First-principles data

Ge5HfN8 [I-4], Al-for-Ge substitution (Al_Ge) (site 2 of 2), 1/10 substitution by DFT-PBE -> M_tot per cell 0.980 Bohr magnetons, maximum site-projected spin moment 0.033 Bohr magnetons
silicon diselenide [Ibam], B-for-Si substitution (B_Si), doped with 8.33% boron by PBE+D3(BJ) (remark: doubtful: the moment doesn't fit the electron count, so bands are partly filled on this k-mesh) -> M_tot per cell 0.878 Bohr magnetons, maximum site-projected spin moment 0.072 Bohr magnetons
Hf3TiO8 [Fmm2], Bi substituting for Hf (8-fold site), 1 in 6 by PW91 (remark: doubtful: the moment doesn't fit the electron count, so bands are partly filled on this k-mesh) -> M_tot per cell 0.665 Bohr magnetons, maximum site-projected spin moment 0.091 Bohr magnetons
barium tungstate [C2/c], Cl-for-O substitution (Cl_O), 1/16 substitution by DFT (r2SCAN) -> M_tot per cell 1.001 Bohr magnetons, maximum site-projected spin moment 0.702 Bohr magnetons